[DFT (PBEsol)] Sn2GePb (space group I2_12_12_1): crystallographic density D_x = 6.507 g/cm³, mean NN distance = 2.733 Å, unit cell dimension a = 6.407 Å, b = 6.408 Å, c-axis lattice parameter = 12.86 Å, mean Pb-site bond distance (CN = 4) = 2.814 Å
[DFT (PBE)] RuPbGeTaO6 (space group F-43m): crystallographic density D_x = 8.582 g/cm³, mean NN distance = 2.160 Å, unit cell dimension a = 7.985 Å, mean Ru-site bond distance (CN = 6) = 2.000 Å
[DFT (PBEsol)] Li2MgSb (space group P63/mmc): crystallographic density D_x = 3.062 g/cm³, mean NN distance = 2.755 Å, unit cell dimension a = 4.889 Å, c-axis lattice parameter = 8.379 Å, mean Sb-site bond distance (CN = 11) = 2.999 Å
[DFT (PBE)] AlGaInAs3 (space group P3m1): crystallographic density D_x = 4.718 g/cm³, mean NN distance = 2.518 Å, unit cell dimension a = 4.153 Å, c-axis lattice parameter = 20.56 Å, mean As-site bond distance (CN = 4) = 2.554 Å
[DFT (LDA)] Sr2TiMnO6 (space group Fm-3m), +2.4% biaxial strain in the (001) plane: crystallographic density D_x = 5.491 g/cm³, mean NN distance = 2.047 Å, d_min(Ti–first shell) = 1.898 Å, first-shell Ti bond distance (max.) = 1.978 Å, strain along the (001) plane normal = -1.392 %
[DFT (r2SCAN)] AlPO4 (space group Pnma): crystallographic density D_x = 3.430 g/cm³, mean NN distance = 1.572 Å, unit cell dimension a = 8.388 Å, b = 6.133 Å, c-axis lattice parameter = 4.590 Å, mean Al-site bond distance (CN = 6) = 1.932 Å; vs measured: AlPO4 (berlinite, P3121): density = 2.618 g/cm³ (calculated from X-ray cell)
[DFT (PBEsol)] Hf2BiKO6 (space group P4/mmm): crystallographic density D_x = 8.465 g/cm³, unit cell dimension a = 4.092 Å
[DFT (PBEsol)] Rh6ScC2Te2 (space group Pm): crystallographic density D_x = 9.440 g/cm³, mean NN distance = 2.166 Å, unit cell dimension a = 7.155 Å, b = 3.323 Å, c-axis lattice parameter = 7.356 Å, lattice angle β of the conventional cell = 108.7 degrees
[DFT (PBEsol)] SbAs (space group P2_1/m): crystallographic density D_x = 6.260 g/cm³, mean NN distance = 2.660 Å; vs measured: SbAs (stibarsen, R-3m): density = 6.307 g/cm³ (calculated from X-ray cell)
[DFT (PBEsol)] In2O2Te (space group I4/mmm): crystallographic density D_x = 7.446 g/cm³, mean NN distance = 2.412 Å, unit cell dimension a = 3.844 Å, c-axis lattice parameter = 11.75 Å, mean In-site bond distance (CN = 4) = 2.187 Å
[DFT (r2SCAN)] ScLiF4 (space group R-3m): crystallographic density D_x = 3.217 g/cm³, mean NN distance = 2.103 Å, unit cell dimension a = 3.675 Å, c-axis lattice parameter = 16.94 Å, mean Li-site bond distance (CN = 8) = 2.284 Å
[DFT (PBEsol)] Zr2HfN3 (space group Cmmm): crystallographic density D_x = 9.574 g/cm³, mean NN distance = 2.255 Å, unit cell dimension a = 4.535 Å, b = 13.59 Å, c-axis lattice parameter = 4.535 Å
[DFT (PBEsol)] AlGa2P3 (space group I-4m2): crystallographic density D_x = 3.548 g/cm³, mean NN distance = 2.359 Å, unit cell dimension a = 3.857 Å, c-axis lattice parameter = 16.32 Å, mean P-site bond distance (CN = 4) = 2.360 Å
[DFT (PBE)] NbVO4 (space group P2_1/c): crystallographic density D_x = 5.630 g/cm³, mean NN distance = 2.018 Å, unit cell dimension a = 4.962 Å, b = 4.966 Å, c-axis lattice parameter = 4.977 Å, lattice angle β of the conventional cell = 91.16 degrees
[DFT (PBEsol)] inverse perovskite AlTi3N: crystallographic density D_x = 4.496 g/cm³, mean NN distance = 2.212 Å, unit cell dimension a = 4.085 Å, mean Al-site bond distance (CN = 12) = 2.889 Å; vs measured: a = 4.112 Å (cubic)
[DFT (PBEsol)] SnHfPb2O6 (space group Fm-3m): crystallographic density D_x = 9.806 g/cm³, mean NN distance = 2.213 Å, unit cell dimension a = 8.178 Å, mean Sn-site bond distance (CN = 6) = 2.043 Å